1. ordered Cd$_{0.5}$Zn$_{0.5}$Se$_{0.5}$S$_{0.5}$ (space group R3m, No. 160): r²SCAN lattice thermal conductivity along the most conductive direction at 300 K (BTE, r2SCAN) 10.66 W/(m·K)
2. lithium orthoantimonate (Li$_3$SbO$_4$) (space group P2/c, No. 13): r2SCAN+rVV10 lattice thermal conductivity along the most conductive direction at 300 K (BTE, r2SCAN) 6.07 W/(m·K)